DFT results

formula	space group	method	result
CrFe$_2$PtN	P4/mmm, #123	DFT (r2SCAN)	elastic stiffness C11 302 GPa; elastic stiffness C12 156 GPa; elastic stiffness C13 86.4 GPa; elastic stiffness C33 378 GPa; elastic stiffness C44 85.1 GPa; elastic stiffness C66 22.5 GPa
AuScS$_2$	R$\bar{3}$m, #166	DFT (r2SCAN)	elastic stiffness C11 84.9 GPa; elastic stiffness C12 34.1 GPa; elastic stiffness C13 60.3 GPa; elastic stiffness C33 261 GPa; elastic stiffness C44 6.1 GPa; elastic stiffness C14 2.9 GPa
cesium tetraiodomercurate	P2$_1$/m, #11	r²SCAN+rVV10	elastic stiffness C46 -1.3 GPa
Ba$_2$MgCu$_3$As$_4$	P$\bar{4}$m2, #115	DFT (r2SCAN)	elastic stiffness C11 111 GPa; elastic stiffness C12 54.4 GPa; elastic stiffness C13 44.4 GPa; elastic stiffness C33 98.0 GPa; elastic stiffness C44 52.9 GPa; elastic stiffness C66 34.1 GPa
Pt$_6$AuIn	P4/mmm, #123	DFT (r2SCAN)	elastic stiffness C11 274 GPa; elastic stiffness C12 210 GPa; elastic stiffness C13 202 GPa; elastic stiffness C33 282 GPa; elastic stiffness C44 53.2 GPa; elastic stiffness C66 73.7 GPa
potassium dithiomolybdate	C2/c, #15	r²SCAN+rVV10	elastic stiffness C44 11.9 GPa; elastic stiffness C55 5.7 GPa; elastic stiffness C66 9.1 GPa; elastic stiffness C15 5.5 GPa; elastic stiffness C25 0.9 GPa; elastic stiffness C35 0.5 GPa
C$_{16}$H$_{15}$NO$_2$	P$\bar{1}$, #2	r²SCAN+rVV10	elastic stiffness C44 4.0 GPa; elastic stiffness C55 2.5 GPa; elastic stiffness C66 6.4 GPa; elastic stiffness C14 1.5 GPa; elastic stiffness C15 0.7 GPa; elastic stiffness C16 1.6 GPa
cubic antiperovskite Mg$_3$AsN	-	DFT (r2SCAN)	elastic stiffness C11 192 GPa; elastic stiffness C12 47.0 GPa; elastic stiffness C44 86.2 GPa
Ti$_2$Se$_9$	P$\bar{1}$, #2	r²SCAN+rVV10	elastic stiffness C11 41.3 GPa; elastic stiffness C12 11.8 GPa; elastic stiffness C13 14.8 GPa; elastic stiffness C22 32.3 GPa; elastic stiffness C23 18.0 GPa; elastic stiffness C33 37.9 GPa
Y$_6$Zn$_2$S$_3$	C2/m, #12	DFT (r2SCAN)	elastic stiffness C46 17.5 GPa
SrCrF$_6$	R$\bar{3}$, #148	r²SCAN+U	elastic stiffness C11 23.9 GPa; elastic stiffness C12 1.3 GPa; elastic stiffness C13 9.6 GPa; elastic stiffness C33 38.4 GPa; elastic stiffness C44 22.0 GPa; elastic stiffness C14 -9.5 GPa
BaPd$_2$In$_9$	P6/mmm, #191	DFT (r2SCAN)	elastic stiffness C11 71.0 GPa; elastic stiffness C12 69.3 GPa; elastic stiffness C13 33.1 GPa; elastic stiffness C33 74.7 GPa; elastic stiffness C44 10.2 GPa
gallium vanadate	Cmcm, #63	DFT (r2SCAN)	elastic stiffness C44 74.4 GPa; elastic stiffness C55 56.6 GPa; elastic stiffness C66 60.6 GPa
Ca2ZrTiGe2O10	P-1	DFT (r2SCAN)	elastic stiffness C11 209 GPa; elastic stiffness C12 83.4 GPa; elastic stiffness C13 85.8 GPa; elastic stiffness C22 223 GPa; elastic stiffness C23 77.0 GPa; elastic stiffness C33 196 GPa
C14H28CoNa2O20	P-1	r²SCAN+U+rVV10	elastic stiffness C11 34.8 GPa; elastic stiffness C12 13.1 GPa; elastic stiffness C13 19.7 GPa; elastic stiffness C22 42.4 GPa; elastic stiffness C23 31.9 GPa; elastic stiffness C33 95.5 GPa
potassium ditellurite	P2$_1$/c, #14	DFT (r2SCAN)	elastic stiffness C46 -0.5 GPa